Calculated properties

Task: estimate the r²SCAN shifted to the HSE06 gap result for monoclinic KEuPdO$_3$ (C2/m).
Answer: calculated absorption edge offset above E$_g$ 0.22 eV, photon energy hν at the 10 per micron onset of direct absorption 2.34 eV, direct absorption coefficient at 589 nm 0.00 per μm and ideal solar conversion efficiency of a 0.5 micron thick PV cell without phonon-assisted absorption 16.4 %

Task: estimate the r²SCAN result for YSc5 (Cm).
Answer: mean Y Bader volume 26.6 Å3 and mean Sc Bader volume 25.2 Å3

Q: What does r²SCAN+rVV10 give for triclinic C$_9$H$_{11}$AlO$_2$Se (P$\bar{1}$)?
A: The calculated E$_g$ is 3.9 eV.

Task: estimate the r²SCAN result for tetragonal Sc$_2$AgSn (P4/mmm).
Answer: partial DOS of Sc 3d states at E$_F$ per eV and Sc atom 1.00, partial DOS of Ag 4d states at E$_F$ per eV and Ag atom 0.068, partial DOS of Sn 5s states at E$_F$ per eV and Sn atom 0.007 and partial DOS of Sn 5p states at E$_F$ per eV and Sn atom 0.22

Q: What does r²SCAN give for tetragonal Ca$_2$RhAgC (P4/mmm)?
A: The absorptive part of the interband relative permittivity at 0.5 eV is 13, the absorptive part of the interband relative permittivity at 0.75 eV is 19, the absorptive part of the interband relative permittivity at 1 eV is 23, the absorptive part of the interband relative permittivity at 1.25 eV is 19, the absorptive part of the interband relative permittivity at 1.5 eV is 12 and the absorptive part of the interband relative permittivity at 2 eV is 11.

Task: estimate the r²SCAN+rVV10 result for triclinic C$_{18}$H$_{15}$N$_3$O (P$\bar{1}$).
Answer: number of electrons in occupied 2p states per N atom 3.1 and band center ε_2p − E$_{VBM}$ of occupied N states -6.22 eV

Q: What does r²SCAN give for Sr(AsF6)F (P-1)?
A: The elastic stiffness C24 is 1.6 GPa, the elastic stiffness C25 is 1.1 GPa, the elastic stiffness C26 is 5.2 GPa, the elastic stiffness C34 is -1.1 GPa, the elastic stiffness C35 is -7.9 GPa and the elastic stiffness C36 is 1.5 GPa.

Task: estimate the r²SCAN+rVV10 result for tetragonal Ag$_2$MnAsSe$_4$ (I$\bar{4}$).
Answer: DOS(E$_F$) 0.076 per eV per atom

Q: What does r²SCAN+rVV10 give for triclinic NbS$_2$F$_2$ (P$\bar{1}$)?
A: The bulk modulus is 42 GPa.

Q: What does r²SCAN+rVV10 give for LaSrBa₂S₄ (P2/m)?
A: The elastic stiffness C11 is 97.5 GPa, the elastic stiffness C12 is 30.3 GPa, the elastic stiffness C13 is 42.5 GPa, the elastic stiffness C22 is 98.9 GPa, the elastic stiffness C23 is 43.5 GPa and the elastic stiffness C33 is 91.1 GPa.

Task: estimate the r²SCAN result for monoclinic SrAg$_2$RhF$_8$ (P2/m).
Answer: Drude plasma frequency 0.97 eV, Fermi-surface rms average of v$_F$ 1.13 ×10⁵ m/s, λ × ρ$_0$ 65.2 ×10⁻¹⁶ Ω m², lowest Drude plasma frequency 0.73 eV, maximum plasma frequency 1.13 eV and figure of merit ρλ along the optimal transport axis 53.1 ×10⁻¹⁶ Ω m²

Q: What does r²SCAN give for hexagonal PdBi (P6$_3$/mmc)?
A: The DOS(E$_F$) is 0.42 per eV per atom.